Simulation summary

When PtSeS/ZrS₂ bilayer is calculated with r²SCAN+rVV10 with HSE06 band edges (remark: this method failed a lab check: barrier for holes), the valence band offset Ev(ZrS₂) − Ev(PtSeS) is -0.248 eV.